Calculated properties

Calculations on HfZr2N (#36) with DFT (r2SCAN) yield a net magnetic moment μ of 0.00 Bohr magnetons per atom. With DFT (r2SCAN), we obtain for Sc10Ge3Te3 (P-62m) a net magnetic moment μ of 0.20 Bohr magnetons per atom. With r²SCAN+rVV10, we obtain for Mg2HgZn2Se5 (#119) a net magnetic moment μ of 0.00 Bohr magnetons per atom. With rev-vdW-DF2, we obtain for orthorhombic tin monosulfide (#62) a net magnetic moment μ of 0.00 Bohr magnetons per atom. Calculations on Ca5GeSi2 (#140) with DFT (r2SCAN) yield a net magnetic moment μ of 0.00 Bohr magnetons per atom. Calculations on Sb4Se3S3 (#11) with r²SCAN+rVV10 yield a net magnetic moment μ of 0.00 Bohr magnetons per atom. Calculations on SnNbO4 (#8) with HSEsol yield a net magnetic moment μ of 0.00 Bohr magnetons per atom. Calculations on YTa3O9 (P21/m) with r²SCAN+rVV10 yield a net magnetic moment μ of 0.00 Bohr magnetons per atom. Calculations on NiAs-type vanadium phosphide with DFT (r2SCAN) yield a net magnetic moment μ of 0.00 Bohr magnetons per atom. With r²SCANh, we obtain for Ca2TiO4 (#91) a net magnetic moment μ of 0.00 Bohr magnetons per atom. Calculations on Cs3Tl7Bi4 (C2/m) with r²SCAN+rVV10 yield a net magnetic moment μ of 0.00 Bohr magnetons per atom. With DFT (r2SCAN), we obtain for Mg7Pt2Au2 (#44) a net magnetic moment μ of 0.00 Bohr magnetons per atom. Calculations on Fe5B2 (#15) with vdW-DF-cx yield a net magnetic moment μ of 1.35 Bohr magnetons per atom. Calculations on Ag5Au4Zn2 (#10) with DFT (r2SCAN) yield a net magnetic moment μ of 0.00 Bohr magnetons per atom. Calculations on Ba2BiSbO6 (R-3) with DFT (r2SCAN) yield a net magnetic moment μ of 0.00 Bohr magnetons per atom. Calculations on Cu2InAlS4 (#82) with r²SCAN+rVV10 yield a net magnetic moment μ of 0.00 Bohr magnetons per atom. Calculations on alpha-quartz germania (#152) with r²SCAN+rVV10 yield a net magnetic moment μ of 0.00 Bohr magnetons per atom. With r²SCAN+rVV10, we obtain for Pd5ZnAl2 (Pbam) a net magnetic moment μ of 0.00 Bohr magnetons per atom. Calculations on SrLaTe2 (#166) with r²SCAN+rVV10 yield a net magnetic moment μ of 0.00 Bohr magnetons per atom. With DFT (r2SCAN), we obtain for InGa4Sb5 (Imm2) a net magnetic moment μ of 0.00 Bohr magnetons per atom. With r²SCAN+rVV10, we obtain for orthorhombic palladium diselenide (#61) a net magnetic moment μ of 0.00 Bohr magnetons per atom. Calculations on BaIr2B2 (#139) with DFT (r2SCAN) yield a net magnetic moment μ of 0.00 Bohr magnetons per atom. Calculations on BaAuP (#194) with DFT (r2SCAN) yield a net magnetic moment μ of 0.00 Bohr magnetons per atom. With DFT-PBEsol, we obtain for CaLaGe3 (Fmmm) a net magnetic moment μ of 0.00 Bohr magnetons per atom.